Calculated properties

Compound, Case, Method, Remark, Result
an extra Ni atom in amorphous Al3O3N, "charge +2, mean over cells' lowest sites", DFT-r2SCAN, a learned potential made the glass, Bader charge of Ni 1.02 e; net spin moment 1 μB
clean Ni(111), "surface Ni atom (bonded to H and 9 Ni; level with the adsorbate-free surface's top heavy atom; one of 2 alike) beside reacted EtSH (split into C2H5S (on Ni) and H (on Ni)), coverage 1.20 per nm²", r²SCAN on r²SCAN+rVV10 geometries, other products may be lower, "Bader charge of Ni (ground state) 0.01 e; Bader charge of Ni (with the core hole, counting its charge) 0.18 e; local spin moment of Ni (ground state) 0.61 μB; local spin moment of Ni (with the core hole) -0.03 μB"